Calculated properties

When the MoPt<sub>3</sub> (110) surface (Pmmm) (film 6.8 angstroms in thickness) is calculated with r2SCAN, the calculated energy band gap is 0.0 eV.